Compound & Case & Method & Remark & Binding energy E$_b$ of the copper 2p3/2 level with respect to the Fermi energy after calibration to one experimental line [eV] & Cu 2p3/2 CLS relative to the substrate component [eV] \\
\hline
bare Cu(111) slab & surface Cu atom (bonded to 9 Cu, and to N of the adsorbate; 0.1 Å above the adsorbate-free surface's top heavy atom; one of 2 alike) beside intact adsorbed Me2NNH2, at a coverage of 1.14/nm² & PBEsol ΔSCF on r2SCAN+rVV10 geometries & its lab check passed, but had no case like this & 932.50 & -0.31 \\